Simulation summary

1. rock-salt silver chloride, at p = 1 GPa: r2SCAN+D3(BJ) hole effective mass (harmonic mean over directions) 0.675 m_0
2. ordered ZnSe0.5Te0.5 (#160): DFT-PBE unit-cell edge length a 4.220 Å, c-axis length 20.65 Å, ρ 5.277 g/cc, average nearest-neighbor distance ⟨d_NN⟩ 2.534 Å, d_min(Te–first shell) 2.625 Å, largest Te–ligand distance in the first coordination shell 2.671 Å
3. ScAlN2 (C2/m), +0.8% biaxial strain in the (010) plane: DFT-PBEsol strain-induced change in total energy 2.006 meV atom⁻¹, half-trace of the in-plane stress tensor (compression negative) 4.064 GPa
4. As4Si3 (#220): AM05 (remark: doubtful) density of states within about 0.4 eV of the Fermi energy 0.295 states/eV per atom
5. ordered Al0.5Ga1.5O3 (#146): r2SCAN+D3(BJ) hole effective mass (harmonic mean over directions) 1.496 m_0
6. In2O2Te (#139): DFT-PBE atomic volume 18.3 Å3/atom
7. AuMgPbY (#216), +1% (001) biaxial strain: DFT-PBE ρ 9.045 g/cc, average nearest-neighbor distance ⟨d_NN⟩ 3.137 Å, d_min(Y–first shell) 3.137 Å, largest Y–ligand distance in the first coordination shell 3.137 Å, out-of-plane strain normal to (001) -1.427 %
8. AsPd3 (#82), -2% (001) biaxial strain: PET-MAD-S 1.6 (machine-learned potential) atomic volume 15.2 Å3/atom
9. platinum (#225): DFT-PBEsol density of states within about 0.2 eV of the Fermi energy 1.787 states/eV per atom, mean Fermi velocity ⟨v_F⟩ 4.305 10⁵ m/s, G_VRH 67.86 GPa, polycrystalline Young's modulus (Hill) 188.8 GPa, elastic stiffness coefficient c11 359.9 GPa, elastic stiffness coefficient c12 254.8 GPa; vs observed: shear modulus = 61 GPa (fcc), Young's modulus = 167 GPa (293 K), C11 = 347 GPa (fcc), C12 = 251 GPa (cubic, single crystal, 298 K)
10. Al5BN6 (#156), at p = 7.5 GPa: DFT-r2SCAN atomic volume 9.4 Å3/atom
11. MoNi (#221): vdW-DF-cx density of states within about 0.2 eV of the Fermi energy 1.543 states/eV per atom, mean Fermi velocity ⟨v_F⟩ 3.357 10⁵ m/s
12. BaNi2Sb2Ti (#160): DFT-PBEsol atomic volume 22.0 Å3/atom
13. ordered Ta0.5Nb0.5C (#156), using the TaNbN2 cell parameters: DFT-PBE average nearest-neighbor distance ⟨d_NN⟩ 2.051 Å, ⟨d_NN⟩ (C site, 4-fold coordination) 2.063 Å
14. Cr2NaO4 (#62): PBE+U atomic volume 10.3 Å3/atom
15. CuO2Sn (#129): DFT (LDA) atomic volume 13.6 Å3/atom
16. HgS2SeZn2 (#156): DFT (LDA) formation enthalpy -0.59 eV per atom
17. Ge2Pd2Ru3Si3 (#65): DFT-r2SCAN unit-cell edge length a 4.238 Å, unit-cell parameter b 21.42 Å, c-axis length 2.976 Å, ρ 9.168 g/cc, average nearest-neighbor distance ⟨d_NN⟩ 2.570 Å, d_min(Si–first shell) 2.565 Å
18. ordered W0.5Mo0.5PAs (#8), uniaxial strain ε = -1% along [001]: DFT-PBEsol atomic volume 15.5 Å3/atom
19. boron phosphate (#23): r2SCAN+D3(BJ) (remark: doubtful: it includes the strain energy of another functional's geometry) formation enthalpy -2.19 eV per atom
20. CrGa4 (C2/m): DFT-PBEsol net spin moment 0.00 μB per atom
21. ordered GeS0.5Se1.5 (#5): PW91 (remark: doubtful: it includes the strain energy of another functional's geometry) formation enthalpy -0.26 eV per atom
22. BaBiLi (#189), uniaxial strain ε = -1% along [0001]: PBE+D3 atomic volume 33.9 Å3/atom
23. ordered SrZr0.5Ti0.5O3 (#87), at p = 3 GPa: DFT-PBEsol atomic volume 12.5 Å3/atom
24. ClO4Tl (#216): DFT-PBE (remark: doubtful) hole effective mass (harmonic mean over directions) 3.490 m_0